Computed values

formation of the InCl2(NH3)⁺/Cl⁻ ion pair in electron collisions with free InCl3(NH3) molecules by CCSD(T)//ωB97X-D3(BJ) (remark: not checked against measurements) => thermochemical threshold E_th(0 K) 7.48 eV
MoBr2(ads) → MoBr(ads) + Br(ads) on the Mo(111) surface by rev-vdW-DF2 (remark: this method missed its lab check; the saddle is mainly another motion than the bond's breaking) => activation barrier relative to the adsorbed reactant 0.21 eV